Computed values

When the gas-phase silylation Sn(CH3)4 + Si2H6 → Sn(SiH3)(CH3)3 + SiH3CH3 is calculated with ωB97M-V//ωB97X-D3(BJ), the Eckart tunneling correction factor for the highest transition state at 100 °C is 1, the Eckart tunneling correction factor for the highest transition state at 200 °C is 1, the Eckart tunneling correction factor for the highest transition state at 300 °C is 1 and the Eckart tunneling correction factor for the highest transition state at 400 °C is 1. When the bimolecular gas-phase exchange BH$_2$Br + SiH$_4$ → BH$_3$ + SiH$_3$Br is calculated with ωB97M-V//ωB97X-D3(BJ), the Eckart tunneling correction factor for the highest transition state at 100 °C is 1.1, the Eckart tunneling correction factor for the highest transition state at 200 °C is 1, the Eckart tunneling correction factor for the highest transition state at 300 °C is 1 and the Eckart tunneling correction factor for the highest transition state at 400 °C is 1. When the gas-phase abstraction reaction between Ru(CH2CHCHCH2)(PhEt) and NH$_2$ yielding Ru(cyclo[C(CHCH$_3$)CHCHCHCHCH])(CH$_2$CHCHCH$_2$) plus NH$_3$ (PhEt: ethylbenzene) is calculated with ωB97M-V//ωB97X-D3(BJ), the Eckart tunneling correction factor for the highest transition state at 100 °C is 6.4, the Eckart tunneling correction factor for the highest transition state at 200 °C is 3.3, the Eckart tunneling correction factor for the highest transition state at 300 °C is 2.3 and the Eckart tunneling correction factor for the highest transition state at 400 °C is 1.8. When the formation of RuH(dmbd)(PH$_2$)(CO)$_2$ by gas-phase oxidative addition of PH$_3$ to Ru(dmbd)(CO)$_2$ (dmbd: 2,3-dimethylbutadiene) is calculated with ωB97M-V//ωB97X-D3(BJ), the Eckart tunneling correction factor for the highest transition state at 100 °C is 1, the Eckart tunneling correction factor for the highest transition state at 200 °C is 1, the Eckart tunneling correction factor for the highest transition state at 300 °C is 1 and the Eckart tunneling correction factor for the highest transition state at 400 °C is 1. When the gas-phase reaction TiCl$_3$F + HCl → TiCl$_4$ + HF is calculated with ωB97M-V//ωB97X-D3(BJ), the Eckart tunneling correction factor for the highest transition state at 100 °C is 1.2, the Eckart tunneling correction factor for the highest transition state at 200 °C is 1.1, the Eckart tunneling correction factor for the highest transition state at 300 °C is 1.1 and the Eckart tunneling correction factor for the highest transition state at 400 °C is 1.1. When the gas-phase reaction MoOCl$_2$I$_2$ + HI → MoOClI$_3$ + HCl is calculated with ωB97M-V//ωB97X-D3(BJ), the Eckart tunneling correction factor for the highest transition state at 100 °C is 1.1, the Eckart tunneling correction factor for the highest transition state at 200 °C is 1, the Eckart tunneling correction factor for the highest transition state at 300 °C is 1 and the Eckart tunneling correction factor for the highest transition state at 400 °C is 1. We ran ωB97M-V//ωB97X-D3(BJ) on the gas-phase reaction MoCl$_5$ + HBr → MoBrCl$_4$ + HCl and found that its Eckart tunneling correction factor for the highest transition state at 100 °C is 1.2, its Eckart tunneling correction factor for the highest transition state at 200 °C is 1.1, its Eckart tunneling correction factor for the highest transition state at 300 °C is 1.1 and its Eckart tunneling correction factor for the highest transition state at 400 °C is 1.1. When the gas-phase protolysis MgCp2 + CH3OH → Mg(CH3O)Cp + CpH is calculated with ωB97M-V//ωB97X-D3(BJ), the Eckart tunneling correction factor for the highest transition state at 100 °C is 1, the Eckart tunneling correction factor for the highest transition state at 200 °C is 1, the Eckart tunneling correction factor for the highest transition state at 300 °C is 1 and the Eckart tunneling correction factor for the highest transition state at 400 °C is 1. We ran ωB97M-V//ωB97X-D3(BJ) on the gas-phase reaction Si(OCH$_3$)$_4$ + PH$_3$ → CH$_3$OSi(OCH$_3$)(PH$_2$)OCH$_3$ + CH$_3$OH and found that its Eckart tunneling correction factor for the highest transition state at 100 °C is 1.1, its Eckart tunneling correction factor for the highest transition state at 200 °C is 1.1, its Eckart tunneling correction factor for the highest transition state at 300 °C is 1 and its Eckart tunneling correction factor for the highest transition state at 400 °C is 1. We ran ωB97M-V//ωB97X-D3(BJ) on the gas-phase reaction Ru(dmbd)(CO)2 + Si(CH3)(OSiH3)3 → Ru(Si(OSiH3)3)(dmbd)(CH3)(CO)2 (second reactant: a molecular model of a methyl; surface modeled: a low-k organosilicate; dmbd: 2,3-dimethylbutadiene) and found that its Eckart tunneling correction factor for the highest transition state at 100 °C is 1, its Eckart tunneling correction factor for the highest transition state at 200 °C is 1, its Eckart tunneling correction factor for the highest transition state at 300 °C is 1 and its Eckart tunneling correction factor for the highest transition state at 400 °C is 1. When the gas-phase reaction MoH2Cp2 + cyclo[NHSiH2NHSiH2] → MoH(cyclo[NSiH2NHSiH2])Cp2 + H2 (second reactant: a molecular model of a silazane ring of two Si; surface modeled: silicon nitride) is calculated with ωB97M-V//ωB97X-D3(BJ), the Eckart tunneling correction factor for the highest transition state at 100 °C is 2.7, the Eckart tunneling correction factor for the highest transition state at 200 °C is 1.8, the Eckart tunneling correction factor for the highest transition state at 300 °C is 1.5 and the Eckart tunneling correction factor for the highest transition state at 400 °C is 1.3. When the metathesis reaction RuCl4 + SiH2Cl2 → RuHCl3 + SiHCl3 in the gas phase is calculated with ωB97M-V//ωB97X-D3(BJ), the Eckart tunneling correction factor for the highest transition state at 100 °C is 1, the Eckart tunneling correction factor for the highest transition state at 200 °C is 1, the Eckart tunneling correction factor for the highest transition state at 300 °C is 1 and the Eckart tunneling correction factor for the highest transition state at 400 °C is 1.